Relaxed structures from a DFT study of interstitial Na at the threading edge (a-type) dislocation in AlN (P63mc)

They can include metastable forms and reference structures, such as a clean host or a free molecule. Learned potentials proposed many of the starting structures, and made any amorphous part.

The defect in the dipole's cell (Al340N340Na, charge +1), relaxed in r2SCAN:
681
Lattice="26.4386 0 -0.0002 1.6211 26.9622 -0.0001 0 0 9.9566" pbc="T T T"
Al 23.682 13.551 0.003
Al 22.188 16.162 0.014
Al 25.111 16.339 0.027
Al 1.569 16.635 0.006
Al 26.406 19.296 0.03
Al 23.555 18.823 0.108
N 11.757 8.732 1.841
N 6.215 8.751 1.845
N 8.988 9.051 1.806
N 7.491 11.611 1.846
N 10.484 11.608 1.843
N 19.295 16.388 1.847
N 20.786 18.927 1.811
N 19.857 21.945 1.801
N 16.763 22.162 1.832
N 22.185 0.14 1.889
N 18.897 0.182 1.89
N 25.52 0.276 1.894
N 2.397 0.44 1.89
N 15.581 0.363 1.878
N 5.706 0.605 1.887
N 12.265 0.567 1.879
N 8.985 0.668 1.884
N 20.565 2.808 1.883
N 23.808 2.824 1.888
N 0.657 2.946 1.888
N 17.316 2.892 1.883
N 3.97 3.113 1.888
N 14.017 3.068 1.881
N 7.324 3.311 1.889
N 10.667 3.293 1.885
N 19.008 5.504 1.881
N 22.188 5.468 1.882
N 25.38 5.516 1.886
N 15.802 5.623 1.883
N 2.174 5.651 1.89
N 12.521 5.842 1.89
N 5.472 5.868 1.896
N 8.996 6.242 1.92
N 20.662 8.172 1.875
N 23.726 8.173 1.879
N 17.618 8.265 1.871
N 26.781 8.27 1.88
N 14.629 8.448 1.865
N 3.343 8.461 1.873
N 19.213 10.931 1.867
N 22.195 10.866 1.874
N 25.18 10.929 1.879
N 1.689 11.113 1.877
N 16.272 11.114 1.863
N 4.593 11.365 1.866
N 13.375 11.361 1.857
N 20.719 13.582 1.866
N 23.671 13.581 1.881
N 17.798 13.773 1.86
N 26.592 13.767 1.885
N 3.062 14.012 1.879
N 14.9 14.024 1.86
N 5.991 14.225 1.864
N 11.977 14.228 1.854
N 8.986 14.298 1.856
N 22.192 16.21 1.877
N 25.073 16.402 1.905
N 1.536 16.665 1.896
N 16.42 16.698 1.858
N 4.48 16.867 1.877
N 13.478 16.882 1.856
N 7.476 16.971 1.866
N 10.489 16.975 1.86
N 23.515 19.034 1.947
N 26.367 19.305 1.928
N 18.003 19.369 1.851
N 2.895 19.504 1.887
N 15.04 19.54 1.851
N 5.923 19.625 1.877
N 12.028 19.641 1.86
N 8.978 19.671 1.868
N 27.493 22.069 1.904
N 4.236 22.223 1.891
N 7.398 22.314 1.879
N 10.545 22.33 1.87
N 13.675 22.271 1.86
N 22.139 24.386 1.913
N 18.743 24.629 1.874
N 25.563 24.554 1.907
N 2.459 24.741 1.896
N 15.435 24.837 1.868
N 5.736 24.893 1.887
N 8.974 24.974 1.881
N 12.195 24.954 1.874
N 24.254 21.838 2.297
Al 19.258 18.123 2.444
Al 16.442 18.492 2.449
Al 18.166 21.179 2.414
Al 15.176 21.326 2.443
Al 20.362 23.714 2.429
Al 17.02 23.942 2.434
Al 13.779 24.062 2.447
Al 18.929 1.998 2.462
Al 22.187 1.957 2.462
Al 25.478 2.07 2.468
Al 2.345 2.229 2.469
Al 15.633 2.164 2.458
Al 5.674 2.405 2.466
Al 12.306 2.371 2.459
Al 8.991 2.481 2.462
Al 20.59 4.607 2.466
Al 23.792 4.622 2.469
Al 0.587 4.733 2.472
Al 17.38 4.69 2.464
Al 3.861 4.896 2.473
Al 14.121 4.859 2.465
Al 7.222 5.099 2.489
Al 10.772 5.083 2.486
Al 19.108 7.296 2.47
Al 22.193 7.259 2.473
Al 25.285 7.307 2.476
Al 1.917 7.435 2.478
Al 16.052 7.414 2.469
Al 4.912 7.626 2.477
Al 13.062 7.606 2.469
Al 7.728 7.93 2.481
Al 10.237 7.913 2.475
Al 20.685 9.954 2.473
Al 23.706 9.955 2.479
Al 17.686 10.054 2.468
Al 26.712 10.057 2.48
Al 14.738 10.242 2.463
Al 3.228 10.252 2.475
Al 6.126 10.519 2.466
Al 11.844 10.506 2.459
Al 8.986 10.747 2.459
Al 22.195 12.632 2.481
Al 19.206 12.704 2.469
Al 25.185 12.701 2.487
Al 1.686 12.9 2.481
Al 16.273 12.902 2.462
Al 4.594 13.147 2.473
Al 13.372 13.146 2.459
Al 7.506 13.358 2.468
Al 10.463 13.355 2.463
Al 20.691 15.327 2.475
Al 23.687 15.326 2.505
Al 17.767 15.545 2.459
Al 26.617 15.543 2.493
Al 3.076 15.801 2.484
Al 14.883 15.815 2.456
Al 6.007 15.997 2.473
Al 11.955 15.999 2.461
Al 8.982 16.065 2.466
Al 22.159 17.911 2.505
Al 25.077 18.158 2.522
Al 1.491 18.462 2.499
Al 4.446 18.653 2.478
Al 13.498 18.665 2.454
Al 7.462 18.751 2.468
Al 10.492 18.755 2.461
Al 20.623 20.537 2.527
Al 26.015 21.092 2.489
Al 2.699 21.289 2.47
Al 5.841 21.41 2.469
Al 12.088 21.427 2.453
Al 8.973 21.456 2.462
Al 23.947 23.667 2.509
Al 27.29 23.851 2.464
Al 4.135 24.008 2.469
Al 7.37 24.103 2.464
Al 10.574 24.122 2.457
Al 22.16 26.255 2.456
Al 18.822 26.432 2.452
Al 25.509 26.364 2.452
Al 2.396 26.529 2.469
Al 15.499 26.632 2.451
Al 5.702 26.686 2.466
Al 8.974 26.773 2.461
Al 12.223 26.755 2.455
Al 23.173 20.596 2.87
N 21.572 20.688 4.079
N 13.095 7.581 4.348
N 7.698 7.837 4.331
N 10.27 7.826 4.328
N 6.129 10.491 4.345
N 11.841 10.479 4.34
N 8.986 10.718 4.316
N 13.361 13.126 4.346
N 7.514 13.338 4.342
N 10.457 13.336 4.338
N 17.784 15.56 4.346
N 14.883 15.798 4.345
N 11.953 15.985 4.345
N 8.985 16.052 4.348
N 19.385 18.201 4.321
N 16.493 18.476 4.338
N 13.52 18.655 4.346
N 18.459 21.114 4.322
N 18.927 2.018 4.373
N 22.188 1.989 4.375
N 25.482 2.111 4.375
N 15.634 2.182 4.37
N 2.347 2.26 4.378
N 5.68 2.433 4.38
N 12.306 2.39 4.374
N 8.993 2.501 4.377
N 20.591 4.624 4.37
N 23.792 4.644 4.372
N 17.384 4.705 4.369
N 0.584 4.758 4.374
N 3.857 4.92 4.378
N 14.127 4.877 4.371
N 7.24 5.131 4.384
N 10.759 5.113 4.379
N 19.113 7.299 4.361
N 22.193 7.267 4.365
N 25.28 7.314 4.367
N 1.902 7.432 4.364
N 16.068 7.407 4.356
N 4.88 7.603 4.355
N 17.683 10.046 4.355
N 20.683 9.955 4.361
N 23.707 9.956 4.366
N 26.715 10.049 4.366
N 3.233 10.235 4.361
N 14.736 10.227 4.351
N 22.195 12.634 4.366
N 19.199 12.702 4.354
N 25.196 12.693 4.371
N 1.701 12.881 4.369
N 16.267 12.894 4.351
N 4.608 13.127 4.359
N 20.695 15.336 4.352
N 23.701 15.321 4.382
N 26.637 15.521 4.377
N 3.089 15.782 4.371
N 6.017 15.981 4.357
N 22.24 17.908 4.361
N 25.081 18.136 4.389
N 1.486 18.442 4.388
N 4.449 18.64 4.371
N 7.467 18.744 4.361
N 10.501 18.748 4.353
N 26.005 21.066 4.431
N 2.697 21.282 4.384
N 15.266 21.314 4.352
N 5.842 21.412 4.374
N 12.118 21.426 4.358
N 8.982 21.459 4.365
N 20.405 23.694 4.352
N 23.954 23.75 4.443
N 17.058 23.914 4.352
N 27.288 23.869 4.391
N 4.135 24.025 4.382
N 7.375 24.117 4.373
N 10.584 24.131 4.365
N 13.798 24.064 4.359
N 22.164 26.286 4.377
N 18.828 26.439 4.369
N 25.517 26.433 4.369
N 2.398 26.562 4.381
N 15.507 26.64 4.366
N 5.707 26.711 4.378
N 8.979 26.792 4.373
N 12.228 26.768 4.368
Al 8.986 6.295 4.848
Al 18.908 0.215 4.946
Al 15.585 0.388 4.944
Al 12.266 0.586 4.944
Al 8.985 0.686 4.947
Al 17.318 2.914 4.947
Al 14.019 3.092 4.944
Al 7.324 3.335 4.943
Al 10.666 3.318 4.939
Al 15.811 5.632 4.943
Al 12.532 5.848 4.925
Al 5.457 5.875 4.931
Al 6.22 8.713 4.947
Al 11.753 8.694 4.941
Al 8.988 8.99 4.929
Al 13.359 11.333 4.948
Al 10.471 11.576 4.947
Al 14.878 13.996 4.948
Al 11.959 14.204 4.949
Al 16.402 16.668 4.946
Al 13.466 16.861 4.948
Al 18.038 19.324 4.938
Al 15.06 19.519 4.944
Al 12.034 19.633 4.949
Al 20.157 21.941 4.93
Al 16.887 22.135 4.939
Al 13.709 22.272 4.944
Al 18.766 24.646 4.936
Al 15.448 24.844 4.939
Al 12.199 24.967 4.945
Al 22.2 0.189 4.956
Al 25.529 0.328 4.96
Al 2.399 0.472 4.959
Al 5.707 0.628 4.952
Al 20.569 2.832 4.952
Al 23.814 2.853 4.954
Al 0.659 2.977 4.955
Al 3.968 3.139 4.952
Al 19.013 5.513 4.95
Al 22.19 5.479 4.954
Al 25.378 5.529 4.954
Al 2.165 5.663 4.95
Al 20.662 8.167 4.958
Al 23.727 8.168 4.961
Al 17.619 8.256 4.954
Al 26.78 8.262 4.962
Al 3.339 8.445 4.96
Al 14.634 8.43 4.951
Al 19.204 10.916 4.959
Al 22.195 10.851 4.968
Al 25.191 10.91 4.971
Al 1.705 11.089 4.967
Al 16.26 11.095 4.953
Al 4.61 11.339 4.959
Al 7.503 11.58 4.951
Al 23.685 13.55 4.985
Al 20.709 13.562 4.969
Al 26.623 13.732 4.98
Al 17.785 13.76 4.954
Al 3.089 13.987 4.968
Al 6.01 14.203 4.959
Al 8.985 14.279 4.951
Al 22.194 16.157 4.999
Al 25.132 16.329 5.008
Al 19.304 16.404 4.958
Al 1.571 16.647 4.986
Al 4.5 16.851 4.97
Al 7.482 16.96 4.958
Al 10.484 16.962 4.952
Al 20.92 19 4.956
Al 26.399 19.3 5.027
Al 2.905 19.495 4.985
Al 5.927 19.621 4.966
Al 8.981 19.668 4.956
Al 27.532 22.09 5.006
Al 4.237 22.234 4.971
Al 7.4 22.323 4.959
Al 10.554 22.337 4.95
Al 22.185 24.474 4.967
Al 25.619 24.679 4.989
Al 2.465 24.775 4.97
Al 5.737 24.915 4.96
Al 8.975 24.991 4.952
Al 24.563 22.104 5.118
Al 23.616 18.663 5.247
N 17.618 8.267 6.849
N 14.63 8.449 6.844
N 11.758 8.731 6.82
N 6.215 8.751 6.824
N 8.988 9.051 6.785
N 19.214 10.937 6.845
N 16.275 11.12 6.842
N 4.594 11.365 6.844
N 13.375 11.361 6.835
N 7.491 11.611 6.824
N 10.484 11.607 6.821
N 20.72 13.594 6.844
N 17.805 13.789 6.84
N 14.901 14.025 6.837
N 5.992 14.225 6.843
N 11.977 14.228 6.833
N 8.986 14.298 6.834
N 19.317 16.437 6.834
N 16.421 16.697 6.834
N 13.482 16.881 6.835
N 7.478 16.971 6.845
N 10.491 16.975 6.838
N 20.864 19.043 6.804
N 18.022 19.351 6.815
N 15.058 19.531 6.829
N 12.036 19.639 6.838
N 8.982 19.671 6.846
N 20.173 21.858 6.817
N 16.896 22.112 6.829
N 10.557 22.328 6.849
N 13.713 22.261 6.84
N 18.775 24.596 6.848
N 15.457 24.815 6.847
N 22.193 0.148 6.875
N 18.903 0.184 6.86
N 25.524 0.289 6.869
N 2.398 0.442 6.868
N 15.59 0.352 6.856
N 5.707 0.604 6.865
N 12.272 0.559 6.857
N 8.988 0.665 6.862
N 20.566 2.81 6.863
N 23.81 2.829 6.866
N 17.317 2.891 6.859
N 0.659 2.95 6.866
N 3.971 3.113 6.867
N 14.02 3.064 6.86
N 7.325 3.31 6.867
N 10.669 3.29 6.863
N 19.008 5.505 6.859
N 22.188 5.47 6.861
N 25.38 5.518 6.864
N 15.802 5.624 6.861
N 2.175 5.652 6.868
N 12.522 5.841 6.868
N 5.472 5.868 6.875
N 8.996 6.241 6.898
N 20.662 8.174 6.854
N 23.726 8.175 6.857
N 26.781 8.271 6.858
N 3.343 8.462 6.852
N 22.195 10.871 6.853
N 25.18 10.932 6.857
N 1.689 11.114 6.856
N 23.673 13.588 6.86
N 26.594 13.771 6.864
N 3.064 14.011 6.856
N 22.194 16.225 6.856
N 25.083 16.416 6.883
N 1.542 16.665 6.871
N 4.483 16.867 6.856
N 26.372 19.296 6.884
N 2.897 19.503 6.87
N 5.925 19.624 6.855
N 24.326 21.933 6.896
N 27.493 22.064 6.887
N 4.233 22.219 6.868
N 7.4 22.312 6.857
N 22.134 24.419 6.865
N 25.612 24.603 6.877
N 2.464 24.743 6.874
N 5.737 24.892 6.865
N 12.204 24.947 6.853
N 8.977 24.972 6.859
N 23.533 19.028 6.965
Al 18.927 1.997 7.44
Al 22.189 1.962 7.447
Al 2.346 2.23 7.448
Al 15.636 2.158 7.436
Al 5.675 2.405 7.444
Al 12.309 2.366 7.437
Al 8.992 2.479 7.44
Al 20.59 4.608 7.445
Al 23.793 4.624 7.448
Al 17.379 4.69 7.442
Al 14.122 4.857 7.443
Al 19.108 7.298 7.448
Al 16.052 7.415 7.447
Al 13.063 7.606 7.447
Al 17.687 10.057 7.446
Al 14.74 10.245 7.441
Al 6.126 10.519 7.444
Al 11.844 10.506 7.437
Al 8.986 10.747 7.438
Al 19.208 12.711 7.447
Al 16.278 12.91 7.439
Al 13.373 13.146 7.437
Al 7.507 13.358 7.446
Al 10.464 13.355 7.441
Al 17.786 15.572 7.436
Al 14.889 15.815 7.435
Al 11.958 16 7.439
Al 8.984 16.065 7.444
Al 19.339 18.21 7.424
Al 16.471 18.491 7.427
Al 13.51 18.665 7.432
Al 7.464 18.751 7.447
Al 10.497 18.755 7.439
Al 18.39 21.116 7.402
Al 15.24 21.315 7.413
Al 5.841 21.409 7.449
Al 12.108 21.425 7.429
Al 8.978 21.456 7.439
Al 20.417 23.698 7.425
Al 17.053 23.911 7.417
Al 7.372 24.102 7.443
Al 10.579 24.119 7.435
Al 13.792 24.054 7.426
Al 18.835 26.416 7.427
Al 15.508 26.618 7.428
Al 5.703 26.685 7.444
Al 12.227 26.75 7.433
Al 8.976 26.772 7.439
Al 25.481 2.076 7.45
Al 0.588 4.735 7.451
Al 3.862 4.896 7.452
Al 7.223 5.099 7.467
Al 10.774 5.081 7.464
Al 22.193 7.261 7.451
Al 25.285 7.309 7.454
Al 1.917 7.436 7.457
Al 4.913 7.626 7.455
Al 7.728 7.93 7.459
Al 10.237 7.912 7.453
Al 20.685 9.958 7.451
Al 23.706 9.958 7.457
Al 26.711 10.059 7.458
Al 3.229 10.253 7.453
Al 22.195 12.639 7.459
Al 25.185 12.705 7.465
Al 1.686 12.902 7.459
Al 4.595 13.147 7.451
Al 20.697 15.346 7.456
Al 23.691 15.34 7.48
Al 26.617 15.551 7.475
Al 3.077 15.8 7.462
Al 6.008 15.997 7.452
Al 22.198 17.947 7.503
Al 25.057 18.2 7.539
Al 1.484 18.463 7.481
Al 4.447 18.653 7.459
Al 21.456 20.656 7.514
Al 25.948 21.075 7.517
Al 2.69 21.286 7.472
Al 23.951 23.685 7.487
Al 27.294 23.847 7.467
Al 4.136 24.005 7.451
Al 22.163 26.261 7.451
Al 25.52 26.378 7.472
Al 2.396 26.53 7.45
N 15.631 2.185 9.347
N 20.591 4.624 9.349
N 17.381 4.709 9.347
N 14.126 4.878 9.349
N 19.113 7.299 9.34
N 22.194 7.266 9.344
N 25.28 7.312 9.345
N 1.902 7.432 9.342
N 16.067 7.408 9.334
N 4.88 7.602 9.333
N 13.094 7.581 9.326
N 7.698 7.836 9.309
N 10.27 7.826 9.306
N 17.683 10.045 9.333
N 20.683 9.953 9.339
N 23.707 9.955 9.344
N 26.715 10.049 9.345
N 3.233 10.234 9.34
N 14.735 10.226 9.329
N 6.13 10.49 9.323
N 11.841 10.479 9.318
N 8.986 10.717 9.294
N 22.193 12.632 9.343
N 19.197 12.699 9.331
N 25.193 12.692 9.35
N 1.7 12.88 9.347
N 16.264 12.891 9.328
N 4.609 13.124 9.337
N 13.36 13.126 9.325
N 7.514 13.338 9.32
N 10.456 13.336 9.316
N 20.69 15.33 9.333
N 17.774 15.552 9.321
N 14.879 15.797 9.325
N 6.016 15.98 9.336
N 11.951 15.984 9.323
N 8.984 16.052 9.327
N 19.341 18.187 9.3
N 16.474 18.475 9.321
N 7.465 18.744 9.339
N 10.497 18.748 9.331
N 13.51 18.654 9.324
N 18.378 21.123 9.308
N 15.239 21.315 9.319
N 12.11 21.426 9.333
N 8.98 21.46 9.342
N 20.38 23.697 9.345
N 17.046 23.926 9.331
N 23.863 23.939 9.324
N 10.582 24.132 9.343
N 13.793 24.067 9.337
N 18.818 26.444 9.342
N 15.502 26.644 9.341
N 12.226 26.77 9.346
N 18.916 2.03 9.351
N 22.189 1.985 9.356
N 25.484 2.106 9.357
N 2.347 2.258 9.357
N 5.68 2.432 9.358
N 12.304 2.392 9.351
N 8.992 2.501 9.355
N 23.792 4.641 9.351
N 0.584 4.756 9.353
N 3.857 4.919 9.356
N 7.24 5.131 9.362
N 10.758 5.114 9.356
N 23.693 15.319 9.358
N 26.626 15.521 9.361
N 3.089 15.773 9.351
N 22.19 17.901 9.364
N 25.062 18.126 9.413
N 1.495 18.412 9.371
N 4.45 18.639 9.351
N 21.454 20.698 9.355
N 26.072 20.969 9.368
N 2.704 21.286 9.376
N 5.843 21.413 9.353
N 27.274 23.861 9.379
N 4.134 24.026 9.362
N 7.374 24.118 9.351
N 22.118 26.33 9.366
N 25.529 26.422 9.377
N 2.398 26.556 9.361
N 5.707 26.711 9.357
N 8.979 26.793 9.351
Al 8.986 6.295 9.825
Na 23.869 21.744 9.767
Al 18.889 0.23 9.926
Al 22.195 0.169 9.922
Al 25.524 0.311 9.939
Al 15.58 0.391 9.919
Al 2.396 0.468 9.936
Al 5.705 0.628 9.93
Al 12.264 0.589 9.92
Al 8.983 0.687 9.924
Al 20.567 2.828 9.928
Al 23.813 2.846 9.931
Al 17.313 2.92 9.925
Al 0.657 2.973 9.934
Al 3.968 3.138 9.93
Al 14.017 3.093 9.921
Al 7.323 3.335 9.921
Al 10.665 3.319 9.917
Al 19.012 5.512 9.928
Al 22.19 5.476 9.932
Al 25.378 5.527 9.932
Al 15.81 5.634 9.921
Al 2.164 5.662 9.929
Al 12.531 5.848 9.903
Al 5.456 5.875 9.909
Al 20.662 8.166 9.936
Al 23.727 8.167 9.939
Al 17.619 8.255 9.932
Al 26.78 8.261 9.94
Al 3.339 8.444 9.938
Al 14.633 8.431 9.929
Al 6.22 8.712 9.925
Al 11.752 8.695 9.919
Al 8.987 8.99 9.907
Al 19.204 10.914 9.937
Al 22.195 10.85 9.945
Al 25.19 10.909 9.949
Al 1.704 11.089 9.945
Al 16.259 11.093 9.93
Al 4.61 11.338 9.937
Al 13.359 11.333 9.926
Al 7.503 11.58 9.929
Al 10.47 11.576 9.925
Al 20.707 13.56 9.945
Al 17.782 13.756 9.929
Al 3.089 13.983 9.947
Al 14.877 13.996 9.926
Al 6.009 14.203 9.937
Al 11.958 14.204 9.927
Al 8.984 14.279 9.929
Al 19.293 16.4 9.919
Al 16.4 16.669 9.92
Al 4.497 16.85 9.946
Al 13.463 16.862 9.925
Al 7.48 16.96 9.936
Al 10.483 16.963 9.929
Al 20.859 19.024 9.903
Al 18.015 19.339 9.898
Al 15.047 19.524 9.916
Al 5.924 19.622 9.943
Al 12.028 19.634 9.926
Al 8.978 19.669 9.933
Al 20.081 21.903 9.862
Al 16.853 22.139 9.881
Al 27.452 22.053 9.941
Al 4.231 22.234 9.947
Al 7.398 22.324 9.936
Al 10.55 22.337 9.927
Al 13.697 22.273 9.915
Al 22.186 24.497 9.919
Al 18.759 24.649 9.912
Al 25.522 24.587 9.931
Al 2.445 24.76 9.942
Al 5.733 24.915 9.937
Al 15.442 24.851 9.915
Al 8.974 24.991 9.93
Al 12.196 24.97 9.923
Al 26.619 13.733 9.955
Al 2.898 19.496 9.953
